Calculated properties

1. a free-standing (112) film of 8 cation layers cut from tetragonal (P42/nmc) HfO2, indexed on a 3.6 × 3.6 × 5.2 Å cell, in-plane lattice relaxed, with areas as cut, bare: HSE06 on r²SCAN+rVV10 geometries (remark: not checked against measurements) energy of the crystal that it was cut from relative to the bulk monoclinic (P21/c) phase 154.7 meV per cation